Calculations on a B atom (in C6H19BHfN3O2; bonded to 2 O, and to O of the surface) of the adsorbed product of the step B-O-H* + Hf(NMe2)4 → B-O-Hf(NMe2)3* + HNMe2 (earlier: BCl3 binds at O-H and loses Cl as HCl, then H2O replaces the grafted group's Cl with OH, releasing HCl (twice)) on α-cristobalite SiO2(101) with 4.9 single silanols per nm² (coverage 0.61 per nm²) with HSE06 ΔSCF on r2SCAN+rVV10 geometries (remark: not checked against measurements; the product may have lower forms; less sure, as electrons probably drifted into a level that the hole pulls down) yield an EB(B 1s) − EB(B 1s of B bonded to 3 Cl in gas-phase BCl₃) of -1.72 eV.

With r2SCAN ΔSCF, we obtain for a N_{B} center in h-boron nitride (at the measured lattice, charge 0, atom: B with 3 N at 1.44 to 1.45 Å, 2.5 Å from the defect) (remark: such values missed their lab check, which had only other elements) a B 1s XPS chemical shift relative to the defect-free host of 0.10 eV, an initial-state component of the boron 1s XPS chemical shift, referenced to the defect-free host of 0.20 eV and a final-state contribution to the B 1s core-level shift relative to the perfect crystal of -0.10 eV.

With HSE06 ΔSCF on r2SCAN geometries, we obtain for the V_{C}–B_{Si} pair in 4H-silicon carbide (4H polytype, charge +1, on the C site with 4 Si at 1.88 to 1.90 Å and the Si site with 4 C at 1.89 to 1.90 Å, atom: B with 3 C at 1.64 Å, part of the defect) (remark: such values missed their lab check, which had only other elements) a B 1s core-level binding energy shift relative to substitutional B on the Si site in charge state -1 of 1.36 eV.